Calculated properties

otherwise unpassivated AlSb(110) surface, reaction C2H5* → C2H5(g) (desorption of a radical) at a surface Al atom, with a bare neighbouring Sb atom, 1.61 nm² surface cell by HSE06-D3(BJ)//r2SCAN+rVV10 (remark: not checked against measurements) → desorption energy 1.66 eV
3C-SiC(001)-2×1 with the rest of the surface covered by H, reaction Cl* → Cl(g) (desorption of a radical) at a surface Si atom, adjacent Si-H group, surface supercell of 1.52 nm² by rev-vdW-DF2//r2SCAN+rVV10 (remark: not checked against measurements) → desorption energy 4.45 eV